{"formula": "CClF3", "sg": "Cmc21", "xc": "r2SCAN+rVV10", "NN C–F separation [angstrom]": 1.33, "NN C–Cl separation [angstrom]": 1.76}
{"formula": "HoCo12B6", "sg": "R-3m", "xc": "r²SCAN", "NN Co–B separation [angstrom]": 2.00, "NN Ho–B separation [angstrom]": 2.99}
{"formula": "Ba2AlNpTe5", "sg": "Cmc2_1", "xc": "r2SCAN+rVV10", "NN Al–Te separation [angstrom]": 2.57, "NN Np–Te separation [angstrom]": 3.07, "NN Ba–Te separation [angstrom]": 3.43}
{"formula": "Ba6IrAg2Au", "sg": "P2_1/c", "xc": "r²SCAN", "NN Ba–Ir separation [angstrom]": 3.02, "NN Ba–Au separation [angstrom]": 3.26, "NN Ba–Ag separation [angstrom]": 3.45}
{"formula": "CsCrP2Se7", "sg": "C2", "xc": "r2SCAN+rVV10", "NN P–Se separation [angstrom]": 2.18, "NN Cr–Se separation [angstrom]": 2.54, "NN Cs–Se separation [angstrom]": 3.59}
{"formula": "CaAg3Ga2", "sg": "Cmmm", "xc": "r²SCAN", "dNN(Ga–Ga) [angstrom]": 2.66, "NN Ag–Ga separation [angstrom]": 2.72, "NN Ca–Ag separation [angstrom]": 3.13}
{"formula": "Fr2ZnBr4", "sg": "P21/m", "xc": "r2SCAN+rVV10", "NN Zn–Br separation [angstrom]": 2.40, "NN Fr–Br separation [angstrom]": 3.60}
{"formula": "MoNi2", "sg": "Cmcm", "xc": "r²SCAN", "NN Mo–Ni separation [angstrom]": 2.52, "dNN(Ni–Ni) [angstrom]": 2.52}
{"formula": "AlGeF5", "sg": "Immm", "xc": "r²SCAN", "NN Al–F separation [angstrom]": 1.78, "NN Ge–F separation [angstrom]": 2.13}
{"formula": "ScZnGaSi", "sg": "Pmmm", "xc": "r²SCAN", "NN Sc–Si separation [angstrom]": 2.79, "NN Zn–Ga separation [angstrom]": 2.79}
{"formula": "C10H12N2O2", "sg": "P-1", "xc": "r2SCAN+rVV10", "NN H–N separation [angstrom]": 1.04, "NN C–H separation [angstrom]": 1.08, "NN C–O separation [angstrom]": 1.24, "NN C–N separation [angstrom]": 1.29, "dNN(C–C) [angstrom]": 1.39}
{"formula": "C24H28Ni2", "sg": "P-1", "xc": "r2SCAN+rVV10", "NN C–H separation [angstrom]": 1.08, "dNN(C–C) [angstrom]": 1.42, "NN Ni–C separation [angstrom]": 1.99}
{"formula": "KCoTaS3", "sg": "P2_1/m", "xc": "r²SCAN", "NN Co–S separation [angstrom]": 2.24, "NN Ta–S separation [angstrom]": 2.39, "NN K–S separation [angstrom]": 3.12}
{"formula": "YUCl6", "sg": "R-3", "xc": "r2SCAN+U", "NN Y–Cl separation [angstrom]": 2.65, "NN U–Cl separation [angstrom]": 2.78}
{"formula": "Tm6BiO12", "sg": "R-3", "xc": "r²SCAN", "NN Bi–O separation [angstrom]": 2.10, "NN Tm–O separation [angstrom]": 2.18}
{"formula": "CsNpVI6", "sg": "P312", "xc": "r2SCAN+U", "NN V–I separation [angstrom]": 2.91, "NN Np–I separation [angstrom]": 3.13, "NN Cs–I separation [angstrom]": 3.87}
{"formula": "Ho2CuB4O10", "sg": "P2_1/c", "xc": "r2SCAN+U", "NN B–O separation [angstrom]": 1.41, "NN Cu–O separation [angstrom]": 1.94, "NN Ho–O separation [angstrom]": 2.20}
{"formula": "La3CoAg", "sg": "Pnma", "xc": "r²SCAN", "NN La–Co separation [angstrom]": 2.29, "NN La–Ag separation [angstrom]": 3.28}
{"formula": "Sc2CrH6", "sg": "Fm-3m", "xc": "r²SCAN", "NN Cr–H separation [angstrom]": 1.68, "NN Sc–H separation [angstrom]": 2.31}
{"formula": "Cs3CoO3", "sg": "Cmcm", "xc": "r2SCAN+U+rVV10", "NN Co–O separation [angstrom]": 1.77, "NN Cs–O separation [angstrom]": 2.88}
{"formula": "RhIr", "sg": "C2/m", "xc": "r²SCAN", "dNN(Ir–Ir) [angstrom]": 2.67, "dNN(Rh–Rh) [angstrom]": 2.68}
{"formula": "ZnSb2Te", "sg": "R3m", "xc": "r2SCAN+rVV10", "NN Zn–Te separation [angstrom]": 2.60, "NN Zn–Sb separation [angstrom]": 2.70, "dNN(Sb–Sb) [angstrom]": 2.89}
{"formula": "RbCeTe4", "sg": "P4/nbm", "xc": "r2SCAN+rVV10", "dNN(Te–Te) [angstrom]": 2.79, "NN Ce–Te separation [angstrom]": 3.29, "NN Rb–Te separation [angstrom]": 3.75}
{"formula": "Sc2Cr2C3", "sg": "C2/m", "xc": "r²SCAN", "NN Cr–C separation [angstrom]": 1.92, "NN Sc–C separation [angstrom]": 2.26}
{"formula": "C30H22N2S6", "sg": "P-1", "xc": "r2SCAN+rVV10", "NN C–H separation [angstrom]": 1.08, "NN C–N separation [angstrom]": 1.36, "dNN(C–C) [angstrom]": 1.37, "NN C–S separation [angstrom]": 1.65}
{"formula": "CoAl3O6", "sg": "R3", "xc": "r2SCAN+U", "NN Al–O separation [angstrom]": 1.84, "NN Co–O separation [angstrom]": 1.92}
{"formula": "C14H18N4O12Zn", "sg": "P-1", "xc": "r2SCAN+rVV10", "NN H–O separation [angstrom]": 0.97, "NN H–C separation [angstrom]": 1.08, "NN C–O separation [angstrom]": 1.22, "dNN(N–N) [angstrom]": 1.32, "NN N–C separation [angstrom]": 1.33, "NN N–Zn separation [angstrom]": 2.08}
{"formula": "quaternary Heusler VFeCoSi", "xc": "r²SCAN", "NN Fe–Si separation [angstrom]": 2.43, "NN V–Co separation [angstrom]": 2.43, "NN V–Fe separation [angstrom]": 2.43}
{"formula": "Ca2Au7Al3", "sg": "P2/m", "xc": "r²SCAN", "NN Au–Al separation [angstrom]": 2.61, "NN Ca–Au separation [angstrom]": 3.10}
{"formula": "Ba2LaCu3O6", "sg": "P4/mmm", "xc": "r²SCAN", "NN Cu–O separation [angstrom]": 1.80, "NN La–O separation [angstrom]": 2.52, "NN Ba–O separation [angstrom]": 2.80}
{"formula": "AgCrSnSe3", "sg": "Cmcm", "xc": "r²SCAN", "NN Ag–Se separation [angstrom]": 2.53, "NN Cr–Se separation [angstrom]": 2.55, "NN Sn–Se separation [angstrom]": 2.71}
{"formula": "Ca3Ni4Si4N3", "sg": "I4/mmm", "xc": "r²SCAN", "NN Si–N separation [angstrom]": 1.68, "NN Ni–Si separation [angstrom]": 2.24, "NN Ca–N separation [angstrom]": 2.38}